Calculated properties

Within r2SCAN+rVV10, neutral Ta on the W site (site 1 of 3) in TaW3SSe7 (space group P3m1) (periodic cell with 36 atoms) is found to have a mean outward shift of the defect site's first shell of neighbours of 0.031 Å and a largest shift of a host atom of 0.036 Å.
Within r²SCAN, a neutral Te vacancy (site 1 of 4) in MgCd5Te6 (space group R3) (periodic cell with 24 atoms) is found to have a mean outward shift of the defect site's first shell of neighbours of -0.404 Å and a largest shift of a host atom of 0.819 Å.
A neutral Pd-on-Cu antisite (site 2 of 2) in Cu2PdSn (space group Pmn21) (32-atom cell) was studied in r²SCAN, where its mean outward shift of the defect site's first shell of neighbours equals 0.029 Å and its largest shift of a host atom equals 0.103 Å.
A neutral Rh vacancy in RhNi3Ge4 (space group Pm) (periodic cell with 32 atoms) was studied in r²SCAN, where its mean outward shift of the defect site's first shell of neighbours equals -0.060 Å and its largest shift of a host atom equals 0.235 Å.
A neutral As vacancy in Hf6PdAs2 (space group P31m) (periodic cell with 27 atoms) was studied in r²SCAN, where its mean outward shift of the defect site's first shell of neighbours equals 0.031 Å and its largest shift of a host atom equals 0.094 Å.
A neutral Se vacancy (3-fold site) in SrCuMnSe3 (space group Cmcm) (periodic cell with 36 atoms) was studied in r²SCAN, where its mean outward shift of the defect site's first shell of neighbours equals 0.635 Å and its largest shift of a host atom equals 1.155 Å.
Within r²SCAN, a neutral Au vacancy in Cs4AuCuAs2 (space group C2/m) (periodic cell with 32 atoms) is found to have a mean outward shift of the defect site's first shell of neighbours of -0.034 Å and a largest shift of a host atom of 0.418 Å.
A neutral O vacancy (3-fold site) in La2ScPdO6 (space group C2/m) (periodic cell with 30 atoms) was studied in r²SCAN, where its mean outward shift of the defect site's first shell of neighbours equals -0.025 Å and its largest shift of a host atom equals 0.468 Å.
Within r²SCAN, neutral Al on the P site (next to 2 Al and 2 Ga) in ordered Ga0.8Al0.2P0.8As0.2 (space group I-4m2) (periodic cell with 50 atoms) is found to have a mean outward shift of the defect site's first shell of neighbours of 0.144 Å and a largest shift of a host atom of 0.191 Å.
Within r²SCAN, a neutral Sc vacancy (site 1 of 4) in Y3Sc4AlN8 (space group P2) (periodic cell with 32 atoms) is found to have a mean outward shift of the defect site's first shell of neighbours of 0.144 Å and a largest shift of a host atom of 0.197 Å.
Within r²SCAN, a neutral Sn vacancy in Sr2PbSnO6 (space group P21/c) (40-atom cell) is found to have a mean outward shift of the defect site's first shell of neighbours of 0.057 Å and a largest shift of a host atom of 0.632 Å.
A neutral Ta vacancy (next to 12 Mn and 4 Ta) in TaMn3 (space group P3m1) (periodic cell with 36 atoms) was studied in r²SCAN (remark: not the ground state; doubtful), where its mean outward shift of the defect site's first shell of neighbours equals -0.006 Å and its largest shift of a host atom equals 0.067 Å.
Within GGA-PBEsol, neutral Ag on the Ir site in IrCo3Ag3Cu (space group P-4m2) (periodic cell with 32 atoms) is found to have a mean outward shift of the defect site's first shell of neighbours of 0.037 Å and a largest shift of a host atom of 0.118 Å.
Within r²SCAN, neutral Cu on the Al site (12-fold site) in IrCu2Al4 (space group Cmmm) (periodic cell with 28 atoms) is found to have a mean outward shift of the defect site's first shell of neighbours of -0.023 Å and a largest shift of a host atom of 0.093 Å.
A neutral Mg vacancy (next to 4 Pd) in Mg4Pd2Sn5 (space group P2/m) (33-atom cell) was studied in r²SCAN, where its mean outward shift of the defect site's first shell of neighbours equals -0.028 Å and its largest shift of a host atom equals 0.163 Å.
Within r²SCAN, a neutral Cu vacancy (site 2 of 3) in Ca2YCu9 (space group C2/m) (periodic cell with 36 atoms) is found to have a mean outward shift of the defect site's first shell of neighbours of -0.036 Å and a largest shift of a host atom of 0.135 Å.
Within r²SCAN, a neutral Rh-on-Cu antisite (next to 10 Cu and 2 Rh) in RhCu7 (space group Fm-3m) (32-atom cell) is found to have a mean outward shift of the defect site's first shell of neighbours of 0.025 Å and a largest shift of a host atom of 0.044 Å.
Within r²SCAN, a neutral Hf vacancy (next to 6 Hf, 4 Ni and 5 Si) in Hf3PdNiSi3 (space group Amm2) (48-atom cell) is found to have a mean outward shift of the defect site's first shell of neighbours of -0.027 Å and a largest shift of a host atom of 0.221 Å.
A neutral S vacancy (site 6 of 6) in CdZn7S6Te2 (space group P3m1) (48-atom cell) was studied in HSE, where its mean outward shift of the defect site's first shell of neighbours equals -0.214 Å and its largest shift of a host atom equals 0.757 Å.
Within r²SCAN, neutral Al on the Y site in Y2Ni4AlSi3 (space group P-4m2) (periodic cell with 30 atoms) is found to have a mean outward shift of the defect site's first shell of neighbours of -0.027 Å and a largest shift of a host atom of 0.079 Å.
Within r²SCAN, a neutral As vacancy (site 1 of 5) in ordered Ga0.4Al0.6As (space group Cm) (periodic cell with 30 atoms) is found to have a mean outward shift of the defect site's first shell of neighbours of -0.226 Å and a largest shift of a host atom of 0.265 Å.
Within r²SCAN, a neutral Cu vacancy in IrCuIn4 (space group P4/mmm) (periodic cell with 24 atoms) is found to have a mean outward shift of the defect site's first shell of neighbours of -0.012 Å and a largest shift of a host atom of 0.018 Å.
A neutral Mo vacancy in HfMoAs (space group P31m) (periodic cell with 27 atoms) was studied in r²SCAN, where its mean outward shift of the defect site's first shell of neighbours equals -0.115 Å and its largest shift of a host atom equals 0.207 Å.
Within r²SCAN, a neutral Sn vacancy in ordered RuGe0.5Sn0.5 (space group P4/mmm) (periodic cell with 32 atoms) (remark: doubtful: the result may have an error that comes from the set-up or the analysis) is found to have a mean outward shift of the defect site's first shell of neighbours of -0.016 Å.
Within r²SCAN, a neutral Ba vacancy (site 1 of 2) in ordered Ba0.5Sr0.25Ca0.25O (space group P2/m) (periodic cell with 32 atoms) is found to have a mean outward shift of the defect site's first shell of neighbours of 0.296 Å and a largest shift of a host atom of 0.360 Å.
Within r2SCAN+D3(BJ), a neutral In vacancy (site 2 of 6) in In6SSe8 (space group Cm) (periodic cell with 45 atoms) (remark: doubtful: the cells may differ in a second way, such as a distortion that only some of them made, so their differences needn't come from the stated change) is found to have a mean outward shift of the defect site's first shell of neighbours of -0.408 Å.
Within r²SCAN, a neutral Zr vacancy (next to 1 N) in Zr2Nb2CN (space group P4mm) (periodic cell with 24 atoms) is found to have a mean outward shift of the defect site's first shell of neighbours of 0.014 Å and a largest shift of a host atom of 0.112 Å.
Within r²SCAN, neutral Sn on the Pd site (next to 10 Pd and 2 Sn) in Pd5Sn (space group R32) (periodic cell with 24 atoms) is found to have a mean outward shift of the defect site's first shell of neighbours of 0.015 Å and a largest shift of a host atom of 0.207 Å.
Within r²SCAN, a neutral Ti-on-Bi antisite in Ti2Pd2GaBi (space group I-42d) (24-atom cell) is found to have a mean outward shift of the defect site's first shell of neighbours of -0.199 Å and a largest shift of a host atom of 0.204 Å.
Within r²SCAN, neutral Mn on the Fe site in MnFeSi2 (space group P4/mmm) (periodic cell with 32 atoms) is found to have a mean outward shift of the defect site's first shell of neighbours of 0.052 Å and a largest shift of a host atom of 0.058 Å.
Within r²SCAN, neutral C on the N site (next to 6 Ta) in Ta3V2CN4 (space group P-6m2) (periodic cell with 40 atoms) is found to have a mean outward shift of the defect site's first shell of neighbours of -0.007 Å and a largest shift of a host atom of 0.013 Å.
A neutral Si vacancy (next to 1 Si and 3 Sn) in Sn5Ge3Si4 (space group P1) (periodic cell with 24 atoms) was studied in r²SCAN, where its mean outward shift of the defect site's first shell of neighbours equals -0.341 Å and its largest shift of a host atom equals 1.049 Å.